BiCu3Se4 (I-42m); Boltzmann equation in r2SCAN+rVV10 (remark: without scattering by electrons; metallic, and in good metals electrons carry most of the heat; the lattice part leaves out scattering by electrons, so may be too high); charge-carrier thermal conductivity LσT at room temperature calculated with r²SCAN: 11.00 W/m·K; r2SCAN+rVV10 anisotropy ratio (max/min) of the lattice thermal conductivity at room temperature: 1.43; κ_lat along the lowest-conductivity axis (T = 300 K, r2SCAN+rVV10): 1.69 W/m·K; mean κ_lat at room temperature obtained by solving the phonon Boltzmann equation with r2SCAN force constants: 2.18 W/m·K
ScTe4 (P4/mcc); Boltzmann equation in r2SCAN+rVV10 (remark: without scattering by electrons; metallic, and in good metals electrons carry most of the heat; the lattice part leaves out scattering by electrons, so may be too high); charge-carrier thermal conductivity LσT at room temperature calculated with r²SCAN: 8.70 W/m·K; r2SCAN+rVV10 anisotropy ratio (max/min) of the lattice thermal conductivity at room temperature: 1.28; κ_lat along the lowest-conductivity axis (T = 300 K, r2SCAN+rVV10): 2.60 W/m·K; mean κ_lat at room temperature obtained by solving the phonon Boltzmann equation with r2SCAN force constants: 2.84 W/m·K
Sc2SiS (Cmcm); Boltzmann equation in r2SCAN (remark: without scattering by electrons; metallic, and in good metals electrons carry most of the heat; the lattice part leaves out scattering by electrons, so may be too high); charge-carrier thermal conductivity LσT at room temperature calculated with r²SCAN: 19.00 W/m·K; κ_L,max/κ_L,min at room temperature (r2SCAN, BTE): 2.05; r2SCAN BTE phonon thermal conductivity κ_ph in the direction of poorest heat conduction at room temperature: 9.89 W/m·K; mean κ_lat at room temperature obtained by solving the phonon Boltzmann equation with r2SCAN force constants: 16.38 W/m·K; r²SCAN κ_l,avg at room temperature and grain size d = 20 nm: 6.05 W/m·K
ZrTe4 (P4/mcc); Boltzmann equation in r2SCAN (remark: without scattering by electrons; metallic, and in good metals electrons carry most of the heat; the lattice part leaves out scattering by electrons, so may be too high); charge-carrier thermal conductivity LσT at room temperature calculated with r²SCAN: 8.10 W/m·K; maximum-to-minimum directional phonon thermal conductivity ratio at room temperature from the r²SCAN functional: 1.62; minimum over directions of the r2SCAN lattice thermal conductivity (LTC) at room temperature: 3.28 W/m·K; mean κ_lat at room temperature obtained by solving the phonon Boltzmann equation with r2SCAN force constants: 3.96 W/m·K
Y3InN2 (P63/mmc); r²SCAN (remark: without scattering by electrons; metallic, and in good metals electrons carry most of the heat; the lattice part leaves out scattering by electrons, so may be too high); carrier thermal conductivity LσT at room temperature calculated with PBEsol: 27.00 W/m·K; lattice thermal conductivity κ_a at room temperature from r2SCAN BTE calculations: 6.15 W/m·K; lattice thermal conductivity along the b axis at room temperature (BTE, r2SCAN): 6.15 W/m·K; lattice contribution to the c-axis thermal conductivity at room temperature from Boltzmann transport theory at the r2SCAN level: 3.40 W/m·K; mean κ_lat at room temperature with no phonon–isotope scattering (r2SCAN phonon BTE): 5.24 W/m·K; lattice thermal conductivity along the most conductive direction at room temperature (BTE, r2SCAN): 6.15 W/m·K
Y4InN3 (P63/mmc); r²SCAN (remark: without scattering by electrons; metallic, and in good metals electrons carry most of the heat; the lattice part leaves out scattering by electrons, so may be too high); κ_el at room temperature from the Wiedemann–Franz relation: 25.00 W/m·K; lattice thermal conductivity κ_a at room temperature from r2SCAN BTE calculations: 7.83 W/m·K; lattice thermal conductivity along the b axis at room temperature (BTE, r2SCAN): 7.83 W/m·K; lattice contribution to the c-axis thermal conductivity at room temperature from Boltzmann transport theory at the r2SCAN level: 3.46 W/m·K; mean κ_lat at room temperature with no phonon–isotope scattering (r2SCAN phonon BTE): 6.38 W/m·K; lattice thermal conductivity along the most conductive direction at room temperature (BTE, r2SCAN): 7.83 W/m·K
Sn5Te6 (R-3m); Boltzmann equation in the hybrid HSE06+D3 (remark: without scattering by electrons; metallic, and in good metals electrons carry most of the heat; the lattice part leaves out scattering by electrons, so may be too high); charge-carrier thermal conductivity LσT at room temperature calculated with r²SCAN: 6.70 W/m·K; HSE06 lattice thermal conductivity κ_lat at room temperature, averaged over x, y and z: 2.64 W/m·K
In3GeO6 (Cmc21); HSE (remark: without scattering by electrons; metallic, and in good metals electrons carry most of the heat; the lattice part leaves out scattering by electrons, so may be too high); charge-carrier thermal conductivity LσT at room temperature calculated with r²SCAN: 23.00 W/m·K; BTE-calculated a-axis lattice thermal conductivity κ_L at room temperature at the HSE06 level: 2.92 W/m·K; κ_ph,b (300 K, HSE06 BTE): 2.66 W/m·K; HSE06 lattice thermal conductivity κ_lat in the c direction at room temperature from the phonon Boltzmann equation: 3.31 W/m·K; average lattice thermal conductivity without isotope scattering at room temperature from the Boltzmann transport equation using HSE06: 2.97 W/m·K; κ_L along the highest-κ_L direction (BTE, HSE06, 300 K): 3.31 W/m·K
HfTe4 (P4/mcc); Boltzmann equation in r2SCAN (remark: without scattering by electrons; metallic, and in good metals electrons carry most of the heat; the lattice part leaves out scattering by electrons, so may be too high); charge-carrier thermal conductivity LσT at room temperature calculated with r²SCAN: 9.30 W/m·K; κ_L,max/κ_L,min at room temperature (r2SCAN, BTE): 1.63; r2SCAN BTE phonon thermal conductivity κ_ph in the direction of poorest heat conduction at room temperature: 2.45 W/m·K; κ_l,avg at room temperature (r²SCAN): 2.97 W/m·K
GaZrSe (P4/nmm); Boltzmann equation in the hybrid HSE06 (remark: without scattering by electrons; metallic, and in good metals electrons carry most of the heat; the lattice part leaves out scattering by electrons, so may be too high); charge-carrier thermal conductivity LσT at room temperature calculated with r²SCAN: 22.00 W/m·K; max/min LTC anisotropy at room temperature (DFT-HSE06 + BTE): 2.68; lattice thermal conductivity along the least conductive direction at room temperature (BTE, HSE06): 5.17 W/m·K; HSE06-BTE ⟨κ_l⟩ at room temperature: 10.99 W/m·K; isotropically averaged κ_ph for 20 nm grains at room temperature at the HSE06 level: 5.35 W/m·K
Sc3AgS (Pnma); Boltzmann equation in the hybrid HSE06 (remark: without scattering by electrons; metallic, and in good metals electrons carry most of the heat; the lattice part leaves out scattering by electrons, so may be too high); charge-carrier thermal conductivity LσT at room temperature calculated with r²SCAN: 7.60 W/m·K; lattice thermal conductivity anisotropy κ_max/κ_min at room temperature (HSE06): 1.92; κ_L along the lowest-κ_L direction (HSE06, 300 K): 2.19 W/m·K; HSE06-BTE ⟨κ_l⟩ at room temperature: 3.06 W/m·K
ordered CuTe0.5S0.5 (P-4m2); r2SCAN+rVV10 (remark: without scattering by electrons; metallic, and in good metals electrons carry most of the heat; the lattice part leaves out scattering by electrons, so may be too high); charge-carrier thermal conductivity LσT at room temperature calculated with r²SCAN: 34.00 W/m·K; lattice thermal conductivity κ_a at room temperature from r2SCAN BTE calculations: 5.11 W/m·K; lattice thermal conductivity along the b axis at room temperature (BTE, r2SCAN): 5.11 W/m·K; lattice contribution to the c-axis thermal conductivity at room temperature from Boltzmann transport theory at the r2SCAN level: 5.55 W/m·K; mean κ_lat at room temperature with no phonon–isotope scattering (r2SCAN phonon BTE): 5.34 W/m·K; lattice thermal conductivity along the most conductive direction at room temperature (BTE, r2SCAN): 5.55 W/m·K
PdIn2 (Fm-3m); Boltzmann equation in r2SCAN (remark: without scattering by electrons; metallic, and in good metals electrons carry most of the heat; the lattice part leaves out scattering by electrons, so may be too high); charge-carrier thermal conductivity LσT at room temperature calculated with r²SCAN: 120.00 W/m·K; κ_L,max/κ_L,min at room temperature (r2SCAN, BTE): 1.00; r2SCAN BTE phonon thermal conductivity κ_ph in the direction of poorest heat conduction at room temperature: 3.97 W/m·K; κ_l,avg at room temperature (r²SCAN): 3.97 W/m·K
Pd2InSe3 (P-3m1); Boltzmann equation in r2SCAN (remark: without scattering by electrons; metallic, and in good metals electrons carry most of the heat; the lattice part leaves out scattering by electrons, so may be too high); charge-carrier thermal conductivity LσT at room temperature calculated with r²SCAN: 12.00 W/m·K; κ_L,max/κ_L,min at room temperature (r2SCAN, BTE): 1.42; r2SCAN BTE phonon thermal conductivity κ_ph in the direction of poorest heat conduction at room temperature: 1.17 W/m·K; mean κ_lat at room temperature obtained by solving the phonon Boltzmann equation with r2SCAN force constants: 1.50 W/m·K
Sc2SiTe (R-3m); HSE (remark: without scattering by electrons; metallic, and in good metals electrons carry most of the heat; the lattice part leaves out scattering by electrons, so may be too high); charge-carrier thermal conductivity LσT at room temperature calculated with r²SCAN: 34.00 W/m·K; BTE-calculated a-axis lattice thermal conductivity κ_L at room temperature at the HSE06 level: 8.28 W/m·K; κ_ph,b (300 K, HSE06 BTE): 8.28 W/m·K; HSE06 lattice thermal conductivity κ_lat in the c direction at room temperature from the phonon Boltzmann equation: 8.16 W/m·K; average lattice thermal conductivity without isotope scattering at room temperature from the Boltzmann transport equation using HSE06: 8.60 W/m·K; κ_L along the highest-κ_L direction (BTE, HSE06, 300 K): 8.28 W/m·K
In2Te (P-3m1); r²SCAN (remark: metallic, and in good metals electrons carry most of the heat); κ_el at room temperature from the Wiedemann–Franz relation: 22.00 W/m·K; Debye-averaged speed of sound: 1.68 km/s; maximum sound velocity over all directions: 3.48 km/s; minimum acoustic velocity v_min over all propagation directions: 1.09 km/s; Z_ac (polycrystalline): 17.5 MRayl; Cahill minimum thermal conductivity κ_min at room temperature: 0.33 W/m·K